Computed values

## dizirconium silicide (Zr2Si) (I4/mcm), Si_Zr-V_Zr pair
r²SCAN + transition-state theory with r²SCAN vibrations results
remark: this method missed its lab check on diffusion in compounds; its lowest form is Si vacancy plus 2 × Si on Zr's site; a lower path may exist; uses lower magnetic states in which it wasn't relaxed
log10 of the defect diffusivity in the basal plane in cm²/s at 300 °C: -21.0

## the aqueous cleavage of the Si-O bond of Si(OH)3-OSn(OH)3 (a cluster model of a silicate of Sn) by H3PO4, 3 further explicit waters, etchant at 1 mol/L, associative path
ωB97M-V/SMD//B3LYP-D4 results
remark: this method missed its lab check; the metal has fewer neighbors than in many solids, so may react far more easily than its film; the metal may hold too few waters; forms with a further bridge, which can be much lower, were left out
activation free energy at 25 °C (largest rise from the reactants or any earlier minimum): 51.7 kJ mol⁻¹
log10 of the reaction rate per bond in 1/s from the Eyring equation at 25 °C with 1 M etchant: 3.7

## a-InGaZnO (In:Ga:Zn = 1:3:2), O atom (bonded to 2 Ga and 1 Zn; 3.05 Å from the defect) at interstitial H (charge -1; as H on metal; nearest metals Zn at 1.7 Å, Zn at 1.7 Å, Ga at 2.8 Å, Ga at 3.0 Å and Ga at 3.4 Å)
DFT (r2SCAN) results
remark: such values missed their lab check; a learned potential made the glass; usually not the lowest form at this charge
oxygen-17 quadrupolar coupling C_Q: -5.01 MHz
quadrupolar asymmetry: 0.81

## the aqueous conversion of [Ni(C2H8N2)2(H2O)2]²⁺ (octahedral, triplet, ligand bound by 4 amine N) to [Ni(C2H8N2)2]²⁺ (square planar, singlet, ligand bound by 4 amine N), balanced by liquid water; ligand, in any protonation state: ethylenediamine
ωB97M-V/SMD//B3LYP-D4 with no outer waters results
remark: not checked against measurements
standard Gibbs energy change (ΔG°, 25 °C): 38.7 kJ mol⁻¹

## hydroxylated α-Al2O3(0001), with 15.3 bridging OH per nm², after replacing 5.1 OH per nm² by F, reaction OH(surface) + 1/2 F2(g) → F(surface) + 1/2 O2(g) + 1/2 H2(g), 1.37 nm² cell
r²SCAN+rVV10 results
remark: not checked against measurements
avg. reaction energy, zero to current coverage: -1.03 eV

## Mo + Rh system (two neutral atoms in free space), energies in the center-of-mass system, classical scattering by the repulsive branch of the lowest state identified
scalar-relativistic CCSD(T) results
remark: not checked against measurements; less sure, as one determinant describes the pair poorly
diffusion cross-section Q⁽¹⁾ at E = 100 eV: 4.45 Å²
diffusion cross-section Q⁽¹⁾ at E = 300 eV: 3.00 Å²
diffusion cross-section Q⁽¹⁾ at E = 1000 eV: 1.78 Å²
diffusion cross-section Q⁽¹⁾ at E = 3000 eV: 0.956 Å²

## tetragonal (P42/nmc) HfO2 with Nd on 12.5% of the cation sites and compensating vacancies on 3.12% of the O sites, stress-free, one quasi-random Hf28Nd4O62 cell
r²SCAN+rVV10 results
remark: the tetragonal cell is distorted, and is tetragonal only on average
volume/cation: 33.84 Å³

## clean amorphous InGaZnO4, C atom (bonded to 3 H and N; one of 2 alike) of intact adsorbed SiH3(NMe2), adsorbate coverage of 0.86 per nm²
r²SCAN ΔSCF on r²SCAN+rVV10 geometries results
remark: not checked against measurements; one small patch, and a learned potential made the glass; at best metastable, as a reacted form is lower
core-level C 1s binding-energy shift (relative to C bonded to 3 H and N in gaseous SiH3(NMe2)): -0.38 eV
initial-state part of the C 1s shift (relative to C bonded to 3 H and N in gaseous SiH3(NMe2)): 0.88 eV
final-state (screening) part of the C 1s shift (relative to C bonded to 3 H and N in gaseous SiH3(NMe2)): -1.26 eV

## the aqueous conversion of [Cu(C4H5NO4)(H2O)]⁻ (T-shaped, singlet, ligand bound by 1 amine N and 1 carboxyl O) to [Cu(C4H6NO4)(OH)]⁻ (linear, singlet, ligand bound by 1 amine N, protonated at carboxyl O), balanced by liquid water; ligand, in any protonation state: L-aspartate
ωB97M-V/SMD//B3LYP-D4 with no outer waters results
remark: not checked against measurements
standard Gibbs energy change (ΔG°, 25 °C): 12.5 kJ mol⁻¹

## NH2/NH-terminated amorphous Si3N4 (4.3 NH2/nm², 4.3 NH/nm²), reaction N-H* + RuO4 → N-RuO3(OH)*, surface cell area 1.16 nm²
HSE06-D3(BJ)//r²SCAN+rVV10 results
remark: r2SCAN+rVV10 missed its lab check on barriers; a lower path may exist; a spin crossing wasn't calculated; an electron probably moves on adsorption; its edge-sharing tetrahedra may be unusually reactive; its electronic state is in doubt; one patch of a glass that a learned potential made; the slab has a lower form
ΔE‡ (from the adsorbed state): 1.35 eV

## slab of hexagonal wurtzite Al0.75Sc0.25N(0001) in contact on both sides with the (0001) surface of short-circuited zirconium electrodes, 8 cation layers thick, ordered alloy with zigzag minority-cation chains, hcp Zr strained to match the film, single domain
r²SCAN+rVV10 results
remark: not checked against measurements
lower principal misfit strain in the electrode fitted to the film (+ tensile, − compressive): -0.9 %
maximum in-plane principal strain applied to the electrode to match the film (positive for tension): -0.2 %

## α-quartz SiO2 (P3221), Zr on Si's site next to a vacancy of O, charge -1, spin 1/2, about C1 symmetry, nucleus: Si with 3 O at 1.68 Å, 2.66 Å from the atom with the most spin
DD-PBE0 on HSE06 geometries results
atomic spin population (Voronoi partitioning): 0.112 electrons

## bare ruthenium(0001), reaction [C5H6O2]H* + MoO2Cl2 → [C5H6O2]MoOCl2(OH)* at a full inhibitor layer of acetylacetone (enol) (bound by Hacac → C5H7O2* + ½ H2; 2.5 per nm²), lateral cell area 1.57 nm², under 10 Pa of gas
transition-state theory on optB88-vdW//r²SCAN+rVV10 results
remark: not checked against measurements; with estimated vibrations
Ea(from adsorbed state, 400 °C) in the Arrhenius rate law: 0.14 eV
log10 of the first-order rate constant for reaction of the adsorbed species, in s⁻¹, at 400 °C: 12.2
log10 of the rate constant of the reverse reaction in s⁻¹ at 400 °C: 3.8
log₁₀ of the forward reaction rate per surface site (s⁻¹) at 400 °C, back reaction ignored: 4.1

## niobium diboride (NbB2) (P6/mmm), vacancy-mediated migration of Cu, substitutional on the Nb site, paired with V_Nb
optB86b-vdW on r²SCAN geometries results
remark: the same calculation in r2SCAN missed its lab check
extrinsic diffusion activation energy (fixed vacancy concentration): 4.94 eV

## baddeleyite-type hafnium oxide, Hf_i defect, charge +1, spin 1/2, about C1 symmetry, nucleus: Hf with 7 O at 2.11 to 2.47 Å and 2 Hf at 2.56 to 2.72 Å, part of the defect and with the most spin
r²SCAN on HSE06 geometries results
remark: hardly checked against measurements for such a metal; the orbital term is left out, and may be large; the isotropic part lacks core polarization
isotropic hyperfine coupling constant of ¹⁷⁷Hf: 169 MHz
¹⁷⁷Hf anisotropic hyperfine parameter b (A∥ = a + 2b): 14.7 MHz

## beta-Ga2O3 (C2/m), P on O's site, in its lowest form at each charge
DFT (r2SCAN) results
remark: not checked against measurements
ΔV_rel (q = -1, EF = EV): 15.3 Å³
ΔV_rel (q = -1, EF = EC): 8.1 Å³
gradient of formation energy against tensile biaxial strain, (001) plane, charge -1, p-type limit (EF at VBM): -122 meV/%
strain sensitivity of the charged-state formation energy at the VBM, q = -1, uniaxial tensile stress along [100], signed per unit tensile strain: 2 meV/%

## pair of B20-CoSi(001) leads joined through 7.8 × 10¹⁴ atoms cm⁻² of nitrogen, layers listed bottom to top, close-packed directions aligned
DFT (r2SCAN) results
remark: this method missed its lab check; an idealized interface; the parted faces rebuild; a lower structure may exist
minimum work of separation: 2.35 J m-2

## SiH3OC(CH3)(CHC(CH3)(O))* → acac* + SiH3* on Mo(111), acac: acetylacetonate
r²SCAN+rVV10//rev-vdW-DF2 results
remark: the same calculation in rev-vdW-DF2 missed its lab check; a lower, chelated state may have been missed; it probably has a faster way to split; only an estimate, as no saddle converged
reaction barrier measured from the adsorbed reactant: 0.07 eV

## an adlayer of RuCp on Al-terminated RuAl(100), 1.61 nm² cell
RPBE//rev-vdW-DF2 results
remark: not checked against measurements
average formation energy per adsorbate with respect to solid Ru, CH4 gas and H2 gas, 0.6 adsorbates/nm²: 5.66 eV
average formation energy per adsorbate with respect to solid Ru, CH4 gas and H2 gas, 1.2 adsorbates/nm²: 5.65 eV
average formation energy per adsorbate with respect to solid Ru, CH4 gas and H2 gas, 1.9 adsorbates/nm²: 5.68 eV
average formation energy per adsorbate with respect to solid Ru, CH4 gas and H2 gas, 2.5 adsorbates/nm²: 5.79 eV
average formation energy per adsorbate with respect to solid Ru, CH4 gas and H2 gas, 3.1 adsorbates/nm²: 6.01 eV
average formation energy per adsorbate with respect to solid Ru, CH4 gas and H2 gas, 3.7 adsorbates/nm²: 6.29 eV

## Rh ad-cluster of 4 atoms on Ta(110), most stable configuration found, no reaction with the surface
DFT-PBEsol results
remark: the same calculation in r2SCAN+rVV10 missed its lab check
energy gain per atom on clustering of isolated adatoms (positive if clustering is favorable): 0.00 eV
dissociation energy for loss of one atom as an isolated adatom: 0.05 eV
energy per metal atom referenced to the bulk phase of the metal: -0.73 eV
Eb = (E_slab + n E_atom − E_cluster/slab)/n: 7.41 eV
reaction energy for dissociation into adsorbed fragments of 2 and 2 atoms: 0.21 eV

## the gas-phase dissociative ionization e⁻ + WSF2 → WF2⁺ + S + 2 e⁻
PBE0-D3(BJ)//ωB97X-D3(BJ) results
remark: not checked against measurements
thermochemical threshold at 0 K: 13.78 eV

## RhO⁻ formation by electron attachment to gas-phase RhO2 with loss of a neutral oxygen atom
r²SCAN-D4//ωB97X-D3(BJ) results
remark: not checked against measurements
thermochemical threshold at 0 K: 3.10 eV

## disilicon dinitride oxide (Si2ON2) (Cmc21), P_O defect
r²SCAN with HSE06 band edges results
remark: this method missed its lab check
lowest value of q among the stable charge states: -1 e

## CuAu-I ordered GaInAs2 (P-4m2), Si_In defect, ordered model with indium and gallium on alternate (001) planes (actual alloy mostly disordered), defect charge +1
DFT (r2SCAN) results
remark: such values missed their lab check; one k-point can split like atoms by about 0.3 eV
initial-state contribution to the As 3d XPS binding-energy shift from the pristine crystal, averaged over 4 atoms 2.4 Å from the defect centre: 0.61 eV

## loss of one H atom from adsorbed C2H2 to the Rh(111) surface, leaving CHC* and H*, at a CH3C precoverage of 4.0 per nm², supercell area of 1.01 nm²
harmonic transition-state theory on optB88-vdW//rev-vdW-DF2 results
remark: the same calculation in rev-vdW-DF2 missed its lab check on clean surfaces' barriers
200 °C forward rate constant, log10(k/s⁻¹): 3.7
300 °C forward rate constant, log10(k/s⁻¹): 5.5
400 °C forward rate constant, log10(k/s⁻¹): 6.8
300 °C reverse rate constant per site at unit coverages, log10(k/s⁻¹): 7.1

## gas-phase reaction BH2(NMe2) → BH(NMe2) + H
ωB97M(2)//PBE0-D3(BJ) results
remark: not checked against measurements
bond dissociation enthalpy at 298 K: 446.3 kJ mol⁻¹

## amorphous hydrogenated silicon nitride (SiN:H) with 20 atomic percent hydrogen (simulation cell Si44N62H26), reaction Si-N + HBr → Si-Br + H-N of one molecule with one Si-N bond, for one 1.74 Å bond chosen for a low-energy transition state, attacked Si bonded to 4 N, leaving N bonded to 1 H and 2 Si at 115° and 124° to that bond
r²SCAN+rVV10 results
remark: the glass is a bond-switching model; the molecule falls apart with no barrier; the attacked bond doesn't fully break; includes a lasting rearrangement of the glass
ZPVE contribution to the reaction energy ΔEr (w.r.t. the gas-phase reactant and guest-free glass): 0.19 eV

## gas-phase reaction W(OiPr)6 → WH(OiPr)5 + Me2CO
r²SCAN-D4//PBE0-D3(BJ) results
remark: not checked against measurements
one-step activation enthalpy at 298 K: 210.6 kJ mol⁻¹

## amorphous In-Ga-Zn oxide (In:Ga:Zn = 3:1:2), O atom (bonded to 3 In and 1 Ga; 3.74 Å from the defect) at interstitial H (charge -1; as a hydroxyl; nearest metals In at 2.3 Å, In at 2.4 Å, In at 2.4 Å, In at 2.8 Å and In at 2.9 Å)
LAK on r²SCAN geometries results
remark: such values missed their lab check; a learned potential made the glass; it may ionize in a larger cell; metals trap two of the electrons, and in HSE06 such forms are almost never as stable as charge +1
oxygen-17 quadrupolar coupling C_Q: -2.83 MHz

## amorphous InGaZnO4 with an amorphous Al2O3 overlayer, O atom (bonded to 1 Ga at 1.80 Å and 2 Zn at 1.98 to 2.00 Å; 3.3 Å from the defect's centre; 1.2 Å into the amorphous InGaZnO4 from the interface) at an O vacancy with added N (charge +3; spin moment 2 μB; 2.7 Å into the amorphous InGaZnO4 from the interface) in a stack
r²SCAN ΔSCF on HSE06 geometries results
remark: atoms' shifts narrowly missed their lab check; one small model of the interface; the mean of any spin-split line; includes a wider rearrangement of the stack; atoms move off their sites
defect-induced shift in the O 1s binding energy of the same atom: 1.45 eV

## gas-phase reaction TiI(NMe2)3 → TiI(NMe2)2 + NMe2
a collision-limit estimate on PBE0-D3(BJ) results
remark: not checked against measurements
log10 of an upper bound on the high-pressure rate constant in s⁻¹ at 200 °C: -14.3
log10 of an upper bound on the high-pressure rate constant in s⁻¹ at 300 °C: -8.2
log10 of an upper bound on the high-pressure rate constant in s⁻¹ at 400 °C: -3.9

## Zn22Hf (Fd-3m)
rev-vdW-DF2 results
remark: not checked against measurements
formation energy from the elements: -0.04 eV/atom